First-principles data

Within r2SCAN, PdPtCuSn (I$\bar{4}$m2) (remark: metallic, and in good metals electrons carry most of the heat) is found to have an electronic heat conductivity λ$_{e}$ at 300 K by the Wiedemann–Franz–Lorenz law of 92 W/(m K), a bulk modulus divided by modulus of rigidity of 3.83, a longitudinal wave velocity of 4.28 km s⁻¹, a shear-wave speed c$_{s}$ of 1.88 km s⁻¹, a Debye-averaged speed of sound of 2.13 km s⁻¹, a Debye temperature T$_{D}$ of 254 K and a minimum lattice thermal conductivity κ$_{min}$ of 0.72 W/(m K).

Within r2SCAN, LaNiGe$_{2}$ (Cmcm) (remark: metallic, and in good metals electrons carry most of the heat) is found to have an electronic heat conductivity λ$_{e}$ at 300 K by the Wiedemann–Franz–Lorenz law of 29 W/(m K), a bulk modulus divided by modulus of rigidity of 1.80, a longitudinal wave velocity of 4.88 km s⁻¹, a shear-wave speed c$_{s}$ of 2.76 km s⁻¹, a Debye-averaged speed of sound of 3.07 km s⁻¹, a Debye temperature T$_{D}$ of 340 K and a minimum lattice thermal conductivity κ$_{min}$ of 0.80 W/(m K).

Within r2SCAN, Ni$_{2}$RhPtGe$_{2}$ (P4mm) (remark: metallic, and in good metals electrons carry most of the heat) is found to have an electronic heat conductivity λ$_{e}$ at 300 K by the Wiedemann–Franz–Lorenz law of 31 W/(m K), a bulk modulus divided by modulus of rigidity of 3.42, a longitudinal wave velocity of 4.97 km s⁻¹, a shear-wave speed c$_{s}$ of 2.28 km s⁻¹, a Debye-averaged speed of sound of 2.57 km s⁻¹, a Debye temperature T$_{D}$ of 323 K and a minimum lattice thermal conductivity κ$_{min}$ of 0.95 W/(m K).

Within r2SCAN, Y3PtAl3Si2 (P-62m) (remark: metallic, and in good metals electrons carry most of the heat) is found to have an electronic heat conductivity λ$_{e}$ at 300 K by the Wiedemann–Franz–Lorenz law of 12 W/(m K), a bulk modulus divided by modulus of rigidity of 1.56, a longitudinal wave velocity of 5.81 km s⁻¹, a shear-wave speed c$_{s}$ of 3.41 km s⁻¹, a Debye-averaged speed of sound of 3.78 km s⁻¹, a Debye temperature T$_{D}$ of 420 K and a minimum lattice thermal conductivity κ$_{min}$ of 0.98 W/(m K).

Nb$_{6}$RuIn (Pm$\bar{3}$) was studied in r2SCAN (remark: metallic, and in good metals electrons carry most of the heat), where its electronic heat conductivity λ$_{e}$ at 300 K by the Wiedemann–Franz–Lorenz law equals 13 W/(m K), its bulk modulus divided by modulus of rigidity equals 2.37, its longitudinal wave velocity equals 5.73 km s⁻¹, its shear-wave speed c$_{s}$ equals 2.98 km s⁻¹, its Debye-averaged speed of sound equals 3.33 km s⁻¹, its Debye temperature T$_{D}$ equals 381 K and its minimum lattice thermal conductivity κ$_{min}$ equals 0.96 W/(m K).

IrSn$_{2}$ (Fm$\bar{3}$m) was studied in r2SCAN (remark: metallic, and in good metals electrons carry most of the heat), where its electronic heat conductivity λ$_{e}$ at 300 K by the Wiedemann–Franz–Lorenz law equals 49 W/(m K), its bulk modulus divided by modulus of rigidity equals 3.77, its longitudinal wave velocity equals 3.98 km s⁻¹, its shear-wave speed c$_{s}$ equals 1.76 km s⁻¹, its Debye-averaged speed of sound equals 1.99 km s⁻¹, its Debye temperature T$_{D}$ equals 213 K and its minimum lattice thermal conductivity κ$_{min}$ equals 0.54 W/(m K).

Within r2SCAN, Sc$_{2}$PSe (R$\bar{3}$m) (remark: metallic, and in good metals electrons carry most of the heat) is found to have an electronic heat conductivity λ$_{e}$ at 300 K by the Wiedemann–Franz–Lorenz law of 41 W/(m K), a bulk modulus divided by modulus of rigidity of 1.45, a longitudinal wave velocity of 6.52 km s⁻¹, a shear-wave speed c$_{s}$ of 3.91 km s⁻¹, a Debye-averaged speed of sound of 4.33 km s⁻¹, a Debye temperature T$_{D}$ of 478 K and a minimum lattice thermal conductivity κ$_{min}$ of 1.1 W/(m K).

La$_{2}$PSe (R$\bar{3}$m) was studied in r²SCAN+rVV10 (remark: metallic, and in good metals electrons carry most of the heat), where its electronic thermal conductivity at 300 K from the Wiedemann–Franz law (r2SCAN) equals 35 W/(m K), its bulk modulus divided by modulus of rigidity equals 1.77, its longitudinal wave velocity equals 4.83 km s⁻¹, its shear-wave speed c$_{s}$ equals 2.74 km s⁻¹, its Debye-averaged speed of sound equals 3.05 km s⁻¹, its Debye temperature T$_{D}$ equals 299 K and its minimum lattice thermal conductivity κ$_{min}$ equals 0.62 W/(m K).